| Compound | System | Method | Remark | Result |
|---|---|---|---|---|
| alpha-quartz SiO2 | nitrogen interstitial, charge -1, atom: Si with 3 O at 1.62 to 1.63 Å and 1 N at 1.70 Å, 1.7 Å from the defect | r2SCAN meta-GGA | - | ground-state Bader charge of Si 3.19 e; change in Si Bader charge relative to the perfect crystal -0.04 e |
| Si(100)-(2×1), with one NH2 and one H on each dimer, and every NH2 on the same side of the row | surface Si atom (bonded to H and 2 Si, and to F of the adsorbate; 1.6 Å below the adsorbate-free surface's top heavy atom) beside reacted F2 (split into 2 × F (on Si)), coverage 0.85 per nm² | r2SCAN on r2SCAN+rVV10 geometries | other products may be lower | ground-state Bader charge of Si 1.35 e; Bader charge on Si in the core-hole state, including the charge of the hole 0.51 e |